cubic strontium disilicide, (001) surface plane, 4.9 Å thick layer | DFT (PBE) (remark: doubtful: it includes the strain energy of another functional's geometry) | E_surf: 0.8 J m-2